First-principles data

According to DFT (PBEsol), Rh3In5SiTe(100) surface (space group Fmm2, No. 42) has a γ_surf of 1.03 J m-2. According to DFT (r2SCAN), GaSi23(310) surface (space group Pm-3n, No. 223) (remark: perhaps lowered by a distortion) has a γ_surf of 1.07 J m-2. According to r2SCAN+rVV10, Ag2HgSnTe4(101) surface (space group I-42m, No. 121) (remark: perhaps lowered by a distortion) has a γ_surf of 0.36 J m-2. According to r2SCAN+rVV10, Ca7Cd4Sb4Te5(01-13) surface (space group P-3m1, No. 164) has a γ_surf of 0.58 J m-2. According to DFT (r2SCAN), the (001) surface of Sr23BeZr4O32 (space group Cm) has a γ_surf of 0.69 J m-2. At the r2SCAN+rVV10 level, the (101) surface of La3SnSb4S12 (space group P1) shows a γ_surf of 0.48 J m-2. At the r2SCAN+rVV10 level, Ac2MgHfS6(010) surface (space group P21/c, No. 14) shows a γ_surf of 0.86 J m-2. According to r2SCAN+rVV10, CdSb2(110) surface (space group I4122, No. 98) (remark: may be polar) has a γ_surf of 0.72 J m-2. At the DFT (r2SCAN) level, the (10-12) surface of Ti3TaO2 (space group P-6m2) shows a γ_surf of 2.02 J m-2. At the DFT (r2SCAN) level, LaNi2(10-11) surface (space group P63/mmc, No. 194) (NM calculation) shows a γ_surf of 1.01 J m-2. At the DFT (r2SCAN) level, the (01-12) surface of GaAl3O6 (space group R3) shows a γ_surf of 1.85 J m-2. At the DFT (r2SCAN) level, dinickel boride(112) surface (space group Cmce, No. 64) (NM calculation) shows a γ_surf of 2.42 J m-2. According to DFT (r2SCAN), K7NaSn8O12(01-12) surface (space group R3, No. 146) has a γ_surf of 0.52 J m-2. According to DFT (r2SCAN), ScZr7Al6(10-11) surface (space group P-6m2, No. 187) has a γ_surf of 1.87 J m-2. According to DFT (r2SCAN), LiCuZnTe2(114) surface (space group P-4m2, No. 115) has a γ_surf of 0.28 J m-2. According to DFT (r2SCAN), Cu3Au-type MgPt3(221) surface has a γ_surf of 1.80 J m-2. According to DFT (r2SCAN), TiMnCo(110) surface (space group Imma, No. 74) has a γ_surf of 2.48 J m-2. According to r2SCAN+rVV10, copper indium telluride(120) surface (space group Pmc21, No. 26) has a γ_surf of 0.42 J m-2. According to DFT (r2SCAN), calcite-type gallium borate(10-14) surface has a γ_surf of 0.87 J m-2. According to DFT (r2SCAN), TlGa3N4(110) surface (space group I-42m, No. 121) has a γ_surf of 1.66 J m-2. At the DFT (r2SCAN) level, ScRe3N6(0001) surface (space group P6322, No. 182) shows a γ_surf of 1.73 J m-2. According to DFT (r2SCAN), the (010) surface of Sc31GaSe32S16 (space group C2/m) has a γ_surf of 0.48 J m-2. According to r2SCAN+rVV10, Bi3Se2S2(100) surface (space group C2/m, No. 12) has a γ_surf of 0.26 J m-2. According to DFT (r2SCAN), ScTiTaOs4Al(111) surface (space group P4/mmm, No. 123) has a γ_surf of 2.98 J m-2.